Calculated properties

Ba2InO3Br (P4/nmm), +2% biaxial strain in the (001) plane, other dimensions held
functional: HSE06
calculated energy band gap: 3.12 eV

WPtCuZn (No. 216)
functional: HSE06
calculated energy band gap: 0.00 eV

SiGe (P-6m2), +1.2% shear strain between [0001] and [11-20]
functional: GFN1-xTB (tight binding)
remark: doubtful: the gap is so narrow that the bands may be crossed or inverted
calculated energy band gap: 0.14 eV
measured: Si0.5Ge0.5 (alloy, amorphous): optical gap 1.43 eV (film, hydrogenated a-Si,Ge:H, about 50 at.% Ge, magnetron sputtered, Tauc plot)

Ca2Ti2SnSiO10 (C2), +2.25% biaxial strain in the (010) plane, other dimensions held
functional: HSE06
calculated energy band gap: 4.26 eV

CaNb2Ru3 (No. 123)
functional: HSE06
calculated energy band gap: 0.00 eV

ordered SnS0.4Se0.6 (No. 166), on the lattice of Pb5S2Se3
functional: LDA
calculated energy band gap: 0.00 eV

AlGaSe5 (No. 82)
functional: LDA
calculated energy band gap: 1.60 eV

AgGaPH (No. 156), on the lattice of KGaPH
functional: HSE06
calculated energy band gap: 1.41 eV

InAl2P3 (No. 119), at 8 GPa
functional: PBEsol+D3(BJ)
calculated energy band gap: 1.27 eV

BaSrLi (I4mm)
functional: HISS
calculated energy band gap: 0.00 eV

RbKCaH4 (No. 107), +5.4% shear strain between [001] and [100]
functional: RS-DDH
calculated energy band gap: 5.83 eV

beta-TaNO
functional: PBEsol
calculated energy band gap: 1.87 eV
measured: band gap 2.5 eV (approximate value)

In3Al2NAs4 (Imm2), on the lattice of In3Al2NP4
functional: rMS-RPBEl
calculated energy band gap: 0.00 eV

BaAl2SiSe6 (P1), +2.4% biaxial strain in the (010) plane
functional: r2SCANh
calculated energy band gap: 3.60 eV

cubic RbMgCl3
functional: PBEsol
calculated energy band gap: 4.28 eV

Rb4OCl2 (No. 139)
functional: PBEsol
calculated energy band gap: 0.55 eV

KBe4Sb3 (P4/mmm)
functional: MS0
calculated energy band gap: 0.00 eV

Ba2MgTe2Cl2 (No. 139)
functional: DD-RSH-CAM
calculated energy band gap: 2.83 eV

CsRbV2As4 (F-43m)
functional: LDA
calculated energy band gap: 0.00 eV

Sr4PbS5 (I4/mmm), on the lattice of Sr4CaS5
functional: HSE06
calculated energy band gap: 1.94 eV

LiAuO2 (No. 63)
functional: HSE06
calculated energy band gap: 2.81 eV

Co2NiZnN (P4/mmm)
functional: PBEsol+DMFT
calculated energy band gap: 0.00 eV

HfWSSe3 (No. 156)
functional: PBEsol
calculated energy band gap: 0.00 eV

Sc2Bi3Sb3S12 (No. 146)
functional: evGW@r2SCAN
calculated energy band gap: 3.01 eV